Calculations on the As–vacancy complex (As_{Si}–v_{O}) in low quartz (SiO2) (net spin 1 μB at charge 0 and 0 μB at charge -1) with HSE06 (remark: such barriers missed their lab check, and real ones can be far lower) yield an electron capture barrier E_b (classical, CCD, initial charge state q = 0) of 0.14 eV, a Marcus barrier for conduction-band electron capture by the 0 charge state of 0.12 eV and a Marcus barrier for hole capture in charge state -1 of 2.32 eV.
With r2SCAN, we obtain for Zn-site Cu in zinc-blende ZnS (F-43m) (in its lowest form at each charge) (remark: not checked against measurements) a principal value of the isotropic elastic dipole tensor, P, for q = -1 and E_F = E_VBM (positive = expansive) of -2.5 eV.